rhombohedral BC2V6 [R-3, no. 148] / LDA / density of states within about 0.2 eV of the Fermi level: 0.849 states/eV per atom